Computed values

Q: What does r2SCAN with the coupling to phonons give for Sc2VMoC4 in P6_3/mmc?
A: The Sommerfeld coefficient γ in r2SCAN is 13.83 mJ/(mol K²).

Task: estimate the r2SCAN with the coupling to phonons result for Zr5N4 in I4/m.
Answer: Sommerfeld coefficient γ in r2SCAN 20.02 mJ/(mol K²)